First-principles data

r2SCAN+rVV10 run on Sr2MnAs2 (space group Ibam) finished: Vzz(Sr) = -2.21 ×10²¹ V/m², ηQ(Sr) = 0.37, modulus of the strontium nuclear quadrupole coupling e²Qq/h = 16.3 MHz, highest Sr NQR frequency = 2.69 MHz, Vzz(Mn) = -0.98 ×10²¹ V/m², ηQ(Mn) = 0.56
DFT (r2SCAN) run on WPdB (space group Cmcm) finished: Vzz(W) = 7.26 ×10²¹ V/m², ηQ(W) = 0.07, Vzz(Pd) = -1.86 ×10²¹ V/m², ηQ(Pd) = 0.80, modulus of the palladium nuclear quadrupole coupling e²Qq/h = 29.7 MHz, highest Pd NQR frequency = 8.11 MHz
r2SCAN+rVV10 run on Cs3La2YSe6 (space group C2/m) finished: Vzz(La) = 5.01 ×10²¹ V/m², ηQ(La) = 0.03, modulus of the lanthanum nuclear quadrupole coupling e²Qq/h = 24.9 MHz, highest La NQR frequency = 5.34 MHz, Vzz(Y) = 1.22 ×10²¹ V/m², ηQ(Y) = 0.16
DFT (r2SCAN) run on CeTi2O6 (space group C2/c) finished: Vzz(Ce) = -12.9 ×10²¹ V/m², ηQ(Ce) = 0.18, Vzz(Ti) = -2.75 ×10²¹ V/m², ηQ(Ti) = 0.78, modulus of the titanium nuclear quadrupole coupling e²Qq/h = 16.4 MHz, highest Ti NQR frequency = 3.29 MHz
r2SCAN+rVV10 run on C22H18N2O4 (space group P-1) finished: Vzz(N) = -7.40 ×10²¹ V/m², ηQ(N) = 0.12, modulus of the nitrogen nuclear quadrupole coupling e²Qq/h = 3.66 MHz, highest N NQR frequency = 2.85 MHz
r2SCAN+rVV10 run on Co2PdTe6 (space group P-31m) finished: Vzz(Co) = 2.02 ×10²¹ V/m², ηQ(Co) = 0.00, modulus of the cobalt nuclear quadrupole coupling e²Qq/h = 20.5 MHz, highest Co NQR frequency = 4.39 MHz, Vzz(Pd) = 1.22 ×10²¹ V/m², ηQ(Pd) = 0.00
DFT (r2SCAN) run on Ti2Rh3Pt3 (space group Pmmm) finished: Vzz(Ti) = 0.04 ×10²¹ V/m², ηQ(Ti) = 0.69, modulus of the titanium nuclear quadrupole coupling e²Qq/h = 0.242 MHz, highest Ti NQR frequency = 0.049 MHz
DFT (r2SCAN) run on Ta5Ru6Ge (space group Immm) finished: Vzz(Ge) = -2.27 ×10²¹ V/m², ηQ(Ge) = 0.21, modulus of the germanium nuclear quadrupole coupling e²Qq/h = 10.8 MHz, highest Ge NQR frequency = 1.79 MHz
DFT (r2SCAN) run on La12Fe6Ga (space group Im-3) finished: Vzz(Ga) = 1.56 ×10²¹ V/m², ηQ(Ga) = 0.86, modulus of the gallium nuclear quadrupole coupling e²Qq/h = 6.45 MHz, highest Ga NQR frequency = 3.60 MHz
DFT (r2SCAN) run on BaSrZn2O2Te2 (space group P3m1) finished: Vzz(Ba) = 12.4 ×10²¹ V/m², ηQ(Ba) = 0.00, modulus of the barium nuclear quadrupole coupling e²Qq/h = 70.9 MHz, highest Ba NQR frequency = 35.5 MHz, Vzz(Sr) = 9.16 ×10²¹ V/m², ηQ(Sr) = 0.00
DFT (r2SCAN) run on Fe4Co8AlSi3 (space group R-3m) finished: Vzz(Al) = 0.26 ×10²¹ V/m², ηQ(Al) = 0.00, modulus of the aluminum nuclear quadrupole coupling e²Qq/h = 0.917 MHz, highest Al NQR frequency = 0.275 MHz
DFT (r2SCAN) run on Pb2OBrF (space group Cmme) finished: Vzz(Pb) = -36.3 ×10²¹ V/m², ηQ(Pb) = 0.87, Vzz(O) = -0.40 ×10²¹ V/m², ηQ(O) = 0.37, modulus of the oxygen nuclear quadrupole coupling e²Qq/h = 0.249 MHz, highest O NQR frequency = 0.073 MHz
DFT (r2SCAN) run on ScZr2TiN4 (space group P2/m) finished: Vzz(Sc) = 0.44 ×10²¹ V/m², ηQ(Sc) = 0.33, modulus of the scandium nuclear quadrupole coupling e²Qq/h = 2.31 MHz, highest Sc NQR frequency = 0.490 MHz, Vzz(Ti) = -0.48 ×10²¹ V/m², ηQ(Ti) = 0.53
r2SCAN+U+rVV10 run on K2InCrBr6 (space group P2_1/c) finished: Vzz(K) = -0.79 ×10²¹ V/m², ηQ(K) = 0.31, modulus of the potassium nuclear quadrupole coupling e²Qq/h = 1.15 MHz, highest K NQR frequency = 0.585 MHz, Vzz(In) = 1.34 ×10²¹ V/m², ηQ(In) = 0.30
DFT (r2SCAN) run on MgAu4Zn2 (space group I4/mmm) finished: Vzz(Mg) = 1.39 ×10²¹ V/m², ηQ(Mg) = 0.00, modulus of the magnesium nuclear quadrupole coupling e²Qq/h = 6.67 MHz, highest Mg NQR frequency = 2.00 MHz, Vzz(Zn) = 0.79 ×10²¹ V/m², ηQ(Zn) = 0.35
DFT (r2SCAN) run on CaBi2NpO8 (space group Cmmm) finished: Vzz(Ca) = 3.89 ×10²¹ V/m², ηQ(Ca) = 0.53, modulus of the calcium nuclear quadrupole coupling e²Qq/h = 3.84 MHz, highest Ca NQR frequency = 0.798 MHz, Vzz(Bi) = -24.4 ×10²¹ V/m², ηQ(Bi) = 0.36